Computed values

## Ni₁₂GaSb₃ [P4/mmm, #123]
r2SCAN meta-GGA results
CIELAB lightness L*: 83
a*: 1
b*: 11
C* (CIELAB color): 11

## Pd₃Ag₈ [C2/m, #12]
r2SCAN meta-GGA results
CIELAB lightness L*: 80
a*: 1
b*: 6
C* (CIELAB color): 6

## LaMg₂Pd₉ [P4/mmm, #123]
r2SCAN meta-GGA results
CIELAB lightness L*: 77
a*: -3
b*: -3
C* (CIELAB color): 4

## Ca₂Ir₂Ga₃ [C2/m, #12]
r2SCAN meta-GGA results
CIELAB lightness L*: 75
a*: 4
b*: 8
C* (CIELAB color): 9

## Sc₄ZnSnN₂ [P6̄m2, #187]
r2SCAN meta-GGA results
CIELAB lightness L*: 74
a*: 4
b*: 11
C* (CIELAB color): 11

## TiNiRhGa [I4̄m2, #119]
r2SCAN meta-GGA results
CIELAB lightness L*: 79
a*: -7
b*: 3
C* (CIELAB color): 8

## ordered BaGe₁.₅Si₀.₅ [Fmmm, #69]
r2SCAN meta-GGA results
CIELAB lightness L*: 71
a*: -1
b*: 1
C* (CIELAB color): 1

## HgSnAs₂ [I4̄2d, #122]
r2SCAN+rVV10 results
CIELAB lightness L*: 67
a*: 3
b*: -1
C* (CIELAB color): 3

## BaMg₅Ge₂ [Immm, #71]
r2SCAN meta-GGA results
CIELAB lightness L*: 79
a*: -1
b*: -3
C* (CIELAB color): 3

## BaZnSn₄ [Cmcm, #63]
r2SCAN meta-GGA results
CIELAB lightness L*: 82
a*: 1
b*: 3
C* (CIELAB color): 3

## GdPuMn₂As₂O₂ [P4mm, #99]
r2SCAN meta-GGA results
CIELAB lightness L*: 66
a*: 0.00
b*: 2
C* (CIELAB color): 2

## Nb₂RhSi₂ [P4/mbm, #127]
r2SCAN meta-GGA results
CIELAB lightness L*: 78
a*: 1
b*: 4
C* (CIELAB color): 4

## CaPdCu4 [P-6m2]
r2SCAN meta-GGA results
CIELAB lightness L*: 80
a*: 3
b*: 6
C* (CIELAB color): 6

## Ti₃TaN [Pm3̄m, #221]
r2SCAN meta-GGA results
CIELAB lightness L*: 79
a*: 0.00
b*: 2
C* (CIELAB color): 2

## TiMnRuRh [F-43m]
r2SCAN meta-GGA results
CIELAB lightness L*: 80
a*: 0.00
b*: 0.00
C* (CIELAB color): 0.00

## SrAs₂P [C2/m, #12]
r2SCAN meta-GGA results
CIELAB lightness L*: 68
a*: -1
b*: -1
C* (CIELAB color): 2